DFT results

HSE06 predicts that a (100)-oriented surface of NbSnTa (I4mm, tetragonal) (12.3 Å thick) has a computed VBM–CBM gap of 0.00 eV.